Simulation summary

Ca<sub>4</sub>MgZnP<sub>2</sub>As<sub>2</sub> (Cm) | GGA-PBEsol (remark: doubtful) | ε(0) 17.0
CuAgGa<sub>2</sub>Br<sub>8</sub> (copper silver gallium bromide) (C2), at 4.5 GPa | GGA-PBEsol | ε(0) 6.3